Calculated properties

Task: estimate the r2SCAN+rVV10 result for Ca₂YSe₃ (space group P3̄m1).
Answer: absorption of a small sphere in water (400 to 700 nm) 5.1 μm²/μm³ and absorption of a small sphere in water (700 to 1350 nm) 27 μm²/μm³

Q: What does r²SCAN give for Sc₂NbRh₅ (space group Pbam)?
A: The absorption of a small sphere in water (400 to 700 nm) is 12 μm²/μm³ and the absorption of a small sphere in water (700 to 1350 nm) is 4.2 μm²/μm³.

Q: What does r²SCAN give for BaNiAl9 (space group P63/mmc)?
A: The absorption of a small sphere in water (400 to 700 nm) is 8.4 μm²/μm³ and the absorption of a small sphere in water (700 to 1350 nm) is 2.9 μm²/μm³.

Task: estimate the r²SCAN result for NbMnCoRu (space group F4̄3m).
Answer: absorption of a small sphere in water (400 to 700 nm) 6.8 μm²/μm³ and absorption of a small sphere in water (700 to 1350 nm) 3.4 μm²/μm³

Task: estimate the r²SCAN result for VW₂Mo₂ (space group R3̄m).
Answer: absorption of a small sphere in water (400 to 700 nm) 10 μm²/μm³ and absorption of a small sphere in water (700 to 1350 nm) 4.1 μm²/μm³

Task: estimate the r²SCAN result for YCuZnAl (space group F4̄3m).
Answer: absorption of a small sphere in water (400 to 700 nm) 13 μm²/μm³ and absorption of a small sphere in water (700 to 1350 nm) 7.5 μm²/μm³

Q: What does r²SCAN give for CaYPd₄Al₂ (space group P6̄m2)?
A: The absorption of a small sphere in water (400 to 700 nm) is 31 μm²/μm³ and the absorption of a small sphere in water (700 to 1350 nm) is 5.1 μm²/μm³.

Task: estimate the r²SCAN result for Cu₅Sn (space group C2/m).
Answer: absorption of a small sphere in water (400 to 700 nm) 21 μm²/μm³ and absorption of a small sphere in water (700 to 1350 nm) 2.3 μm²/μm³

Q: What does r²SCAN give for Hf2WRu5B2 (space group P4/mbm)?
A: The absorption of a small sphere in water (400 to 700 nm) is 6.9 μm²/μm³ and the absorption of a small sphere in water (700 to 1350 nm) is 1.4 μm²/μm³.

Q: What does r²SCAN give for Y5MgGa4 (space group P4/mmm)?
A: The absorption of a small sphere in water (400 to 700 nm) is 14 μm²/μm³ and the absorption of a small sphere in water (700 to 1350 nm) is 3.2 μm²/μm³.

Task: estimate the r²SCAN result for CaHfAs₂ (space group R3̄m).
Answer: absorption of a small sphere in water (400 to 700 nm) 17 μm²/μm³ and absorption of a small sphere in water (700 to 1350 nm) 3.1 μm²/μm³

Task: estimate the r²SCAN result for LaGaN (space group R-3m).
Answer: absorption of a small sphere in water (400 to 700 nm) 11 μm²/μm³ and absorption of a small sphere in water (700 to 1350 nm) 3.2 μm²/μm³

Task: estimate the r²SCAN result for CmIr₃P (space group I4mm).
Answer: absorption of a small sphere in water (400 to 700 nm) 13 μm²/μm³ and absorption of a small sphere in water (700 to 1350 nm) 3.9 μm²/μm³

Task: estimate the r2SCAN+U result for Pu₂ClF₆ (space group Immm).
Answer: absorption of a small sphere in water (400 to 700 nm) 2.1 μm²/μm³ and absorption of a small sphere in water (700 to 1350 nm) 0.22 μm²/μm³

Q: What does r²SCAN give for Mg2Ga9Al (space group P4/mmm)?
A: The absorption of a small sphere in water (400 to 700 nm) is 2.8 μm²/μm³ and the absorption of a small sphere in water (700 to 1350 nm) is 0.67 μm²/μm³.

Q: What does r2SCAN+rVV10 give for Ag₃TeSe (space group R3̄m)?
A: The absorption of a small sphere in water (400 to 700 nm) is 15 μm²/μm³ and the absorption of a small sphere in water (700 to 1350 nm) is 2.1 μm²/μm³.

Task: estimate the r²SCAN result for Mn₂Co₂RhPtAl₂ (space group P4̄m2).
Answer: absorption of a small sphere in water (400 to 700 nm) 11 μm²/μm³ and absorption of a small sphere in water (700 to 1350 nm) 7.0 μm²/μm³

Task: estimate the r²SCAN result for Zr₂GaP (space group Cmcm).
Answer: absorption of a small sphere in water (400 to 700 nm) 15 μm²/μm³ and absorption of a small sphere in water (700 to 1350 nm) 7.5 μm²/μm³

Task: estimate the r²SCAN result for Rh₂HfIn (space group P4/mmm).
Answer: absorption of a small sphere in water (400 to 700 nm) 14 μm²/μm³ and absorption of a small sphere in water (700 to 1350 nm) 5.8 μm²/μm³

Q: What does r2SCAN+rVV10 give for NiSeS (space group P3m1)?
A: The absorption of a small sphere in water (400 to 700 nm) is 18 μm²/μm³ and the absorption of a small sphere in water (700 to 1350 nm) is 4.7 μm²/μm³.

Q: What does r²SCAN give for Sc2Pt4AlSn (space group Amm2)?
A: The absorption of a small sphere in water (400 to 700 nm) is 15 μm²/μm³ and the absorption of a small sphere in water (700 to 1350 nm) is 5.1 μm²/μm³.

Q: What does r²SCAN give for FeIr (space group I41/amd)?
A: The absorption of a small sphere in water (400 to 700 nm) is 8.0 μm²/μm³ and the absorption of a small sphere in water (700 to 1350 nm) is 2.5 μm²/μm³.

Q: What does r²SCAN give for TaIr₄Al₃ (space group P4/mmm)?
A: The absorption of a small sphere in water (400 to 700 nm) is 13 μm²/μm³ and the absorption of a small sphere in water (700 to 1350 nm) is 8.1 μm²/μm³.

Q: What does r²SCAN give for ScTiNi4 (space group F-43m)?
A: The absorption of a small sphere in water (400 to 700 nm) is 15 μm²/μm³ and the absorption of a small sphere in water (700 to 1350 nm) is 2.4 μm²/μm³.

Q: What does r²SCAN give for Ca₃Y₅S₈ (space group R3̄m)?
A: The absorption of a small sphere in water (400 to 700 nm) is 43 μm²/μm³ and the absorption of a small sphere in water (700 to 1350 nm) is 11 μm²/μm³.

Task: estimate the r²SCAN result for Ti₄AuAlN₂ (space group P6̄m2).
Answer: absorption of a small sphere in water (400 to 700 nm) 15 μm²/μm³ and absorption of a small sphere in water (700 to 1350 nm) 4.5 μm²/μm³

Q: What does r²SCAN give for MgNi₅Ga₄ (space group P4/mmm)?
A: The absorption of a small sphere in water (400 to 700 nm) is 24 μm²/μm³ and the absorption of a small sphere in water (700 to 1350 nm) is 8.5 μm²/μm³.

Task: estimate the r²SCAN result for Mn3Fe (space group Cmmm).
Answer: absorption of a small sphere in water (400 to 700 nm) 13 μm²/μm³ and absorption of a small sphere in water (700 to 1350 nm) 4.2 μm²/μm³

Task: estimate the r²SCAN result for Ru₂Rh₆Pt (space group C2/m).
Answer: absorption of a small sphere in water (400 to 700 nm) 6.1 μm²/μm³ and absorption of a small sphere in water (700 to 1350 nm) 1.4 μm²/μm³

Q: What does r²SCAN give for Mg₂TcGa₃ (space group R3̄m)?
A: The absorption of a small sphere in water (400 to 700 nm) is 10 μm²/μm³ and the absorption of a small sphere in water (700 to 1350 nm) is 5.9 μm²/μm³.

Task: estimate the r²SCAN result for Mg₆Pt₅Au (space group Cmmm).
Answer: absorption of a small sphere in water (400 to 700 nm) 19 μm²/μm³ and absorption of a small sphere in water (700 to 1350 nm) 4.5 μm²/μm³

Task: estimate the r2SCAN+rVV10 result for AgSn₂GeTe₄ (space group P2/m).
Answer: absorption of a small sphere in water (400 to 700 nm) 9.9 μm²/μm³ and absorption of a small sphere in water (700 to 1350 nm) 3.0 μm²/μm³